Simulation summary

bare Si0.5Ge0.5(100), with buckled dimers (p(2×2)), reacted SiCl4 (split into Cl3Si (on Ge) and Cl (on Si)), coverage 0.82 per nm²
functional: r2SCAN on r2SCAN+rVV10 geometries
remark: one random arrangement of the alloy; other products may be lower
shift of the vacuum level by the adsorbate (relative to the adsorbate-free surface): 0.25 eV

hydroxyl-terminated bixbyite In2O3(111) with 3.4 bridging OH groups per square nanometer, adsorbed product of the step O-ZnEt* + H2O → O-Zn(OH)* + C2H6 (earlier: ZnEt2 binds at O-H and loses Et as C2H6), areal coverage of 0.56 per square nanometer
functional: r2SCAN on r2SCAN+rVV10 geometries
remark: the product may have lower forms
shift of the vacuum level by the adsorbate (relative to the adsorbate-free surface): 0.21 eV

bare anatase TiO2(101), intact adsorbed Mo(CO)6, coverage 0.86 per nm²
functional: r2SCAN on r2SCAN+rVV10 geometries
shift of the vacuum level by the adsorbate (relative to the adsorbate-free surface): -0.60 eV

bare monoclinic-phase HfO2 (-111) substrate, intact adsorbed Si2Cl6, areal coverage of 0.76 per square nanometer
functional: r2SCAN on r2SCAN+rVV10 geometries
remark: at best metastable, as a reacted form is lower
shift of the vacuum level by the adsorbate (relative to the adsorbate-free surface): 0.56 eV

OSiMe3- and OH-terminated amorphous SiO2 (2.1 and 2.1 per nm², respectively), reacted CF3COOH (turned into C3H4F3O2 (with CH3 from the slab, on Si)), areal coverage of 0.69 per square nanometer
functional: r2SCAN on r2SCAN+rVV10 geometries
remark: one small patch, and a learned potential made the glass; the surface is metastable, as it has a lower form; other products may be lower
shift of the vacuum level by the adsorbate (relative to the adsorbate-free surface): 0.49 eV

pristine β-Si3N4(0001), reacted CF4 (split into CF2 (on N) and 2 × F (on Si)), areal coverage of 0.67 per square nanometer
functional: r2SCAN on r2SCAN+rVV10 geometries
remark: the surface is metastable, as it has a lower form; other products may be lower
shift of the vacuum level by the adsorbate (relative to the adsorbate-free surface): 0.12 eV

α-Al2O3 (0001) (hydroxylated, bridging OH: 15.3 nm⁻²), intact adsorbed H2O2, areal coverage of 0.73 per square nanometer
functional: r2SCAN on r2SCAN+rVV10 geometries
shift of the vacuum level by the adsorbate (relative to the adsorbate-free surface): 0.16 eV

a-InGaZnO4 (6.9 OH/nm²), intact adsorbed Pt(MeCp)Me3, areal coverage of 0.86 per square nanometer
functional: r2SCAN on r2SCAN+rVV10 geometries
remark: one small patch, and a learned potential made the glass; the surface is metastable, as it has a lower form; partly dissociated, with a bond stretched by over 18%; a bond of the surface opens
shift of the vacuum level by the adsorbate (relative to the adsorbate-free surface): -0.07 eV

bare Cu2O(111) surface, reacted ZnEt2 (split into C2H5Zn (on Cu and O) and C2H5O (with O from the slab, with no bond to the surface)), areal coverage of 0.81 per square nanometer
functional: r2SCAN on r2SCAN+rVV10 geometries
remark: another termination may be more stable; the surface is metastable, as it has a lower form; includes a rearrangement of the slab; other products may be lower
shift of the vacuum level by the adsorbate (relative to the adsorbate-free surface): -0.89 eV

adsorbate-free hexagonal La2O3(0001), reacted SiH2Cl2 (split into ClH2Si (on La and O) and Cl (on La)), areal coverage of 0.83 per square nanometer
functional: r2SCAN on r2SCAN+rVV10 geometries
remark: other products may be lower
shift of the vacuum level by the adsorbate (relative to the adsorbate-free surface): 0.63 eV

H-covered Si(100)-p(2×1) with all dimers doubly occupied (one H per dimer Si), adsorbed product of the step Si-H* + NiCp2 → Si-Ni(C5H5)* + CpH, areal coverage of 0.85 per square nanometer
functional: r2SCAN on r2SCAN+rVV10 geometries
remark: the product may have lower forms
shift of the vacuum level by the adsorbate (relative to the adsorbate-free surface): -0.35 eV

hydroxylated rutile SnO2(110), 4.7 OH_t and 4.7 OH_b per nm², adsorbed product of the step OH* + N2H4 → NHNH2* + H2O, areal coverage of 0.78 per square nanometer
functional: r2SCAN on r2SCAN+rVV10 geometries
remark: the product may have lower forms
shift of the vacuum level by the adsorbate (relative to the adsorbate-free surface): -0.47 eV

AlN(0001), with three F for every four top Al atoms, intact adsorbed HCl, coverage 1.00 per nm²
functional: r2SCAN on r2SCAN+rVV10 geometries
remark: the slab has an unscreened polarization field; at best metastable, as a reacted form is lower; a bond of the surface opens
shift of the vacuum level by the adsorbate (relative to the adsorbate-free surface): 0.09 eV

hydroxylated monoclinic ZrO2(001), with 7.5 bridging OH per nm², adsorbed product of the step O-H* + Ta(NMe2)5 → O-Ta(NMe2)4* + HNMe2, coverage 0.93 per nm²
functional: r2SCAN on r2SCAN+rVV10 geometries
remark: the product may have lower forms
shift of the vacuum level by the adsorbate (relative to the adsorbate-free surface): -0.71 eV

GaN(10-10), with one NH2 on each top Ga and one H on each top N, intact adsorbed MoO2Cl2, coverage 1.01 per nm²
functional: r2SCAN on r2SCAN+rVV10 geometries
shift of the vacuum level by the adsorbate (relative to the adsorbate-free surface): 1.84 eV

amorphous Ta2O5 with 4.7 OH per nm², adsorbed product of the step O-H* + O-Ta(NtBu)(NEt2)2* → (O)2Ta(NtBu)(NEt2)* + HNEt2 (earlier: Ta(NtBu)(NEt2)3 binds at O-H and loses NEt2 as HNEt2), coverage 0.79 per nm²
functional: r2SCAN on r2SCAN+rVV10 geometries
remark: one small patch, and a learned potential made the glass; the surface is metastable, as it has a lower form; the product may have lower forms
shift of the vacuum level by the adsorbate (relative to the adsorbate-free surface): 0.23 eV